Computed values

crystal	symmetry	functional	remark	highest zone-center phonon frequency [cm⁻¹]
AgNi	Pm-3m	PET-OMat-S (machine-learned potential)	without LO-TO splitting	210